Calculated properties

According to r²SCAN+Gutzwiller, HfTiMnNiSi2 (P21/m, monoclinic) has a mass enhancement by the Gutzwiller approximation of 1.13, an electronic heat capacity coefficient γ by the Gutzwiller approximation, per formula unit of 13.2 mJ/(mol K²) and a root-mean-square local moment along one axis by the Gutzwiller approximation, on the most magnetic site of 1.88 μB. According to r²SCAN+Gutzwiller, ZrCo5Rh4 (P4/m, tetragonal) has a mass enhancement by the Gutzwiller approximation of 1.29 and a root-mean-square local moment along one axis by the Gutzwiller approximation, on the most magnetic site of 1.55 μB.